First-principles data

With r2SCAN+U, we obtain for Zn2MnAs2O8 [P-1] an effective mass of electrons at an angle of 12° to [011] of 0.35 m0, a me* at 9° from the (100) plane normal of 0.36 m0 and an effective mass of electrons at an angle of 6° to [01−1] of 0.39 m0.

Calculations on the potassium mercury zinc fluoride K2HgZn3F12 [C2/m] with r²SCAN yield a fluorine 2p occupation number per atom of 5.7 and a normalized first moment of the occupied F 2p projected density of states about EF of -2.60 eV.

With r2SCAN+U, we obtain for the magnesium iron oxide Mg2FeO3 [Cm] a fractional change in magnetic moment per fractional change in volume of 0.03 and an inverse volume compressibility of 170 GPa.

Calculations on the cerium gallium sulfide Ce3GaS6 [Cmc21] with r²SCAN yield an average volume per atom of 26 Å³/atom.

With r²SCAN, we obtain for PaRuGa2 intermetallic [P21/m] a protactinium 6d occupation number per atom of 3.1, a normalized first moment of the occupied Pa 6d projected density of states about EF of -3.45 eV, a protactinium 5f occupation number per atom of 1.7, a normalized first moment of the occupied Pa 5f projected density of states about EF of -1.58 eV, a ruthenium 4d occupation number per atom of 7.2 and a normalized first moment of the occupied Ru 4d projected density of states about EF of -2.89 eV.

Calculations on C4H6HgN8 [I41/a] with r²SCAN yield a r²SCAN bandgap excluding SOC of 4.17 eV.

With r²SCAN, we obtain for TiIrAl5 [P4/mmm] a nearest-neighbour Ir–Al distance of 2.49 Å, a minimum Al–Al interatomic distance of 2.76 Å and a nearest-neighbour Ti–Al distance of 2.82 Å.

With r2SCAN+rVV10, we obtain for the barium gold hafnium telluride Ba2AuHfTe5 [Cmc21] a Ba 5d PDOS at EF (states/eV/Ba atom) of 0.059, an Au 5d PDOS at EF (states/eV/Au atom) of 0.27, a Hf 5d PDOS at EF (states/eV/Hf atom) of 0.083, a Te 5s PDOS at EF (states/eV/Te atom) of 0.004 and a Te 5p PDOS at EF (states/eV/Te atom) of 0.37.

Calculations on NiCoCm2O6 [R-3] with r2SCAN+U yield an enthalpy of formation of -2.4 eV per atom.

With r²SCAN, we obtain for BaLaPt10 [Pmmm] an ε2^inter(3 eV) of 13 and an ε2^inter(5 eV) of 6.9.

Calculations on YTeAt [Pmmn] with r2SCAN+rVV10 shifted to the HSE06 gap yield a theoretical absorption onset relative to the band gap of 0.72 eV, an E_onset (direct absorption, α = 10/μm) of 2.95 eV, an α_dir(589 nm) of 0.00 per μm and an ideal solar conversion efficiency of a 0.5 micron thick PV cell without phonon-assisted absorption of 7.1 %.

Calculations on Hf3PtC [Cmcm] with r²SCAN yield an electronic density of states N(EF) with SO coupling of 0.49 per eV per atom and a binding energy per atom relative to free atoms (SOC included) of 7.16 eV per atom.